{"compound": "ZrNbSe2Te2", "space_group": "P-3m1", "method": "rev-vdW-DF2", "near-Fermi-level density of states (DOS, window half-width ≈ 0.2 eV) [states/eV per atom]": 0.678}
{"compound": "HfNbGe2", "space_group": "P-6m2", "system": "external pressure of 5 GPa", "method": "r²SCAN", "near-Fermi-level density of states (DOS, window half-width ≈ 0.2 eV) [states/eV per atom]": 0.487, "avg. Fermi velocity v_F [10⁵ m/s]": 5.456}
{"compound": "Zr5S4", "space_group": "I4/m", "system": "+1.5% (001) biaxial strain, out-of-plane dimension fixed", "method": "r2SCAN-L", "near-Fermi-level density of states (DOS, window half-width ≈ 0.2 eV) [states/eV per atom]": 0.763}
{"compound": "Nb5Mn4Ru", "space_group": "P4/mmm", "method": "GGA-PBEsol", "near-Fermi-level density of states (DOS, window half-width ≈ 0.2 eV) [states/eV per atom]": 0.521}
{"compound": "Ge4SiC5", "space_group": "R3m", "method": "MN15-L", "near-Fermi-level density of states (DOS, window half-width ≈ 0.2 eV) [states/eV per atom]": 0.146}
{"compound": "NiZn2Cu5", "space_group": "Pmmm", "method": "r²SCAN", "near-Fermi-level density of states (DOS, window half-width ≈ 0.2 eV) [states/eV per atom]": 0.355}
{"compound": "ZrPtSi", "space_group": "P63mc", "method": "TASK", "near-Fermi-level density of states (DOS, window half-width ≈ 0.2 eV) [states/eV per atom]": 0.202}
{"compound": "AgPd2Zn", "space_group": "Fm-3m", "system": "starting from the Fm-3m structure", "method": "HSE06", "near-Fermi-level density of states (DOS, window half-width ≈ 0.2 eV) [states/eV per atom]": 0.136, "modulus of rigidity (Hill average) [GPa]": 30.99, "Young's modulus (Voigt–Reuss–Hill average) [GPa]": 86.29, "c11 [GPa]": 149.0, "c12 [GPa]": 125.9, "c44 [GPa]": 58.44}
{"compound": "Zr2NiGeSi", "space_group": "C2/m", "system": "-1.2% biaxial strain in the (001) plane", "method": "GGA-PBEsol", "near-Fermi-level density of states (DOS, window half-width ≈ 0.2 eV) [states/eV per atom]": 0.568, "strain energy per atom [meV per atom]": 4.034, "average of the two in-plane principal stresses (tension taken as positive) [GPa]": -3.591}
{"compound": "ScAg2Zn", "space_group": "Fm-3m", "method": "GGA-PBEsol", "near-Fermi-level density of states (DOS, window half-width ≈ 0.2 eV) [states/eV per atom]": 0.611, "avg. Fermi velocity v_F [10⁵ m/s]": 5.261, "modulus of rigidity (Hill average) [GPa]": 23.84, "Young's modulus (Voigt–Reuss–Hill average) [GPa]": 66.37, "c11 [GPa]": 113.6, "c12 [GPa]": 96.92}
{"compound": "Ca5Au4Pb", "space_group": "P4/mmm", "method": "WC", "remark": "doubtful", "near-Fermi-level density of states (DOS, window half-width ≈ 0.2 eV) [states/eV per atom]": 0.552}
{"compound": "Fe2Ga2Se5", "space_group": "P-3m1", "system": "keeping the Fe2Ga2S5 lattice", "method": "r2SCAN+rVV10", "near-Fermi-level density of states (DOS, window half-width ≈ 0.2 eV) [states/eV per atom]": 0.577, "near-E_F spin polarization [%]": -61.77, "largest on-site spin moment [μB]": 3.325}
{"compound": "AsSb", "space_group": "P63mc", "method": "LDA (VWN)", "near-Fermi-level density of states (DOS, window half-width ≈ 0.2 eV) [states/eV per atom]": 0.369, "avg. Fermi velocity v_F [10⁵ m/s]": 4.010}
{"compound": "Pb3Cu2O5", "space_group": "Immm", "method": "GGA-PBEsol", "near-Fermi-level density of states (DOS, window half-width ≈ 0.2 eV) [states/eV per atom]": 0.261}
{"compound": "CoIn2Ni2", "space_group": "I4mm", "method": "r²SCAN", "near-Fermi-level density of states (DOS, window half-width ≈ 0.2 eV) [states/eV per atom]": 0.628, "near-E_F spin polarization [%]": -34.60, "largest on-site spin moment [μB]": 1.729}
{"compound": "AuZn2Ga", "space_group": "P4/mmm", "method": "HSE06", "near-Fermi-level density of states (DOS, window half-width ≈ 0.2 eV) [states/eV per atom]": 0.205, "avg. Fermi velocity v_F [10⁵ m/s]": 12.64}
{"compound": "IrPdGe", "space_group": "P4/nmm", "system": "+2% (100) biaxial strain, out-of-plane dimension fixed", "method": "LDA", "near-Fermi-level density of states (DOS, window half-width ≈ 0.2 eV) [states/eV per atom]": 0.646}
{"compound": "Fe3Ni", "space_group": "P2/m", "method": "GGA-PBEsol", "near-Fermi-level density of states (DOS, window half-width ≈ 0.2 eV) [states/eV per atom]": 1.025, "avg. Fermi velocity v_F [10⁵ m/s]": 2.686, "near-E_F spin polarization [%]": -36.85, "largest on-site spin moment [μB]": 2.455}
{"compound": "CsNaCd2Sb2", "space_group": "P-3m1", "method": "GGA-PBEsol", "near-Fermi-level density of states (DOS, window half-width ≈ 0.2 eV) [states/eV per atom]": 0.071, "modulus of rigidity (Hill average) [GPa]": 15.82, "Young's modulus (Voigt–Reuss–Hill average) [GPa]": 39.63, "c11 [GPa]": 68.51, "c12 [GPa]": 22.21, "c13 [GPa]": 13.30}
{"compound": "CdCu4S5", "space_group": "I-4", "method": "BEEF-vdW", "near-Fermi-level density of states (DOS, window half-width ≈ 0.2 eV) [states/eV per atom]": 0.809}
{"compound": "Na4Si3Ge", "space_group": "Pmm2", "system": "-1% biaxial strain in the (010) plane", "method": "r²SCAN", "near-Fermi-level density of states (DOS, window half-width ≈ 0.2 eV) [states/eV per atom]": 0.248, "strain energy per atom [meV per atom]": 1.274, "average of the two in-plane principal stresses (tension taken as positive) [GPa]": -0.914}
{"compound": "Rh2Cu7", "space_group": "P-31m", "method": "r²SCAN", "near-Fermi-level density of states (DOS, window half-width ≈ 0.2 eV) [states/eV per atom]": 0.442, "modulus of rigidity (Hill average) [GPa]": 72.36, "Young's modulus (Voigt–Reuss–Hill average) [GPa]": 192.3, "c11 [GPa]": 320.2, "c12 [GPa]": 137.7, "c13 [GPa]": 112.5}
{"compound": "Sc2IrCoGa4", "space_group": "Amm2", "system": "+1% (001) biaxial strain", "method": "BLYP", "near-Fermi-level density of states (DOS, window half-width ≈ 0.2 eV) [states/eV per atom]": 0.688}
{"compound": "HfAl8", "space_group": "I4/mmm", "method": "MS0", "near-Fermi-level density of states (DOS, window half-width ≈ 0.2 eV) [states/eV per atom]": 0.434}